DFT results

Formula	Space group	System	Method	Remark	Result
orthorhombic Ag6AlCu5	Amm2, orthorhombic	neutral vacancy on the Cu sublattice (next to 4 Ag and 8 Cu), 36-atom host supercell	BEEF-vdW	-	mean density of states in a window of roughly ±0.4 eV centred on EF 0.305 states/eV per atom
hexagonal Fe3VZr2	P63/mmc, hexagonal	-	PBEsol	-	mean density of states in a window of roughly ±0.4 eV centred on EF 1.155 states/eV per atom; spin polarisation near the Fermi level -14.26 %; maximum site-projected spin moment 1.090 Bohr magnetons
monoclinic Cu2FePd8	C2/m, monoclinic	-	r²SCAN+rVV10	-	mean density of states in a window of roughly ±0.4 eV centred on EF 0.807 states/eV per atom; spin polarisation near the Fermi level -29.35 %; maximum site-projected spin moment 3.629 Bohr magnetons
rhombohedral Hf3N8TiZr3	R-3m, rhombohedral	-	mTASK	-	mean density of states in a window of roughly ±0.4 eV centred on EF 0.199 states/eV per atom
tetragonal Au4In5Sn3	I-42m, tetragonal	-	PBEsol	-	mean density of states in a window of roughly ±0.4 eV centred on EF 0.351 states/eV per atom
monoclinic SSe7Sn3Ta	Pm, monoclinic	Bi dopant on a Se site (site 7 of 7), 14.3% Bi-doped	HSE06+D3(BJ)	doubtful: the average over energy may be far from the value at the Fermi level itself, and can even change the other way	mean density of states in a window of roughly ±0.4 eV centred on EF 0.160 states/eV per atom
monoclinic BaP2Pt	P2/m, monoclinic	Cu dopant on a Pt site, 1 out of 8	PBEsol	-	mean density of states in a window of roughly ±0.4 eV centred on EF 0.177 states/eV per atom
tetragonal CaGe2Pt4	P42/mnm, tetragonal	-	PBEsol	-	mean density of states in a window of roughly ±0.4 eV centred on EF 0.413 states/eV per atom
Y2TiNbSi2	P-4m2	-	mBEEF	-	mean density of states in a window of roughly ±0.4 eV centred on EF 0.658 states/eV per atom; spin polarisation near the Fermi level 22.16 %; maximum site-projected spin moment 0.232 Bohr magnetons
U2Co2In	P4/mbm	Zn substituting for In, 16.7% Zn	PBEsol+SOC	-	mean density of states in a window of roughly ±0.4 eV centred on EF 1.898 states/eV per atom
Y5ScPt6	C2/m	neutral Pt vacancy (next to 6 Pt, 1 Sc and 7 Y), 24-atom cell	HSE06	-	mean density of states in a window of roughly ±0.4 eV centred on EF 0.476 states/eV per atom
MgLaNi4	F-43m	Li substituting for Mg, 1 in 4	SCAN	-	mean density of states in a window of roughly ±0.4 eV centred on EF 0.755 states/eV per atom
Ta2Ir2Au	P4/mbm	Ti substituting for Ta, 8.33% Ti	PBEsol	-	mean density of states in a window of roughly ±0.4 eV centred on EF 0.601 states/eV per atom
trigonal GeSi4Sn	P-3m1, trigonal	-	r²SCAN	-	mean density of states in a window of roughly ±0.4 eV centred on EF 0.087 states/eV per atom
orthorhombic IrTa	Pmma, orthorhombic	Mo dopant on an Ir site (site 2 of 2), 1 out of 12	r²SCAN	doubtful: the cell, or its vacuum, may be too small for this result	mean density of states in a window of roughly ±0.4 eV centred on EF 0.681 states/eV per atom
tetragonal Mo5Si3	-	Sb dopant on a Si site (next to 8 Mo and 2 Si), 1 out of 18	r²SCAN	-	mean density of states in a window of roughly ±0.4 eV centred on EF 0.628 states/eV per atom